Simulation summary

According to r²SCAN+rVV10 with HSE06 band edges, the lithium hexafluorozirconate (10-10)/phosphorus pentoxide (100) interface has a valence band step from the substrate to the film of 0.722 eV and a conduction band step from the substrate to the film of 2.10 eV. According to HSE06 + SOC, Si0.09375Ge0.90625/Si on Si0.375Ge0.625(001) has a conduction band step from the first layer to the second layer of -0.716 eV, a valence band step from the second layer to the first layer of 0.626 eV, a computed band gap of the first layer of 0.802 eV and a computed band gap of the second layer of 0.711 eV. According to r²SCAN+rVV10, the PtSn(10-11)/hexagonal boron nitride (0001) interface (remark: this method failed a lab check: work of separation) has an ideal work of separation of 0.479 J/m2. At the r²SCAN+rVV10 with HSE06 band edges level, Pnma Ni2Si(001) on Fm-3m Na2Te(111), fit 3 (remark: this method failed a lab check: a barrier's change between two metals on one substrate) shows a Schottky barrier to the conduction band of 0.521 eV and a Schottky barrier to the valence band of 2.20 eV.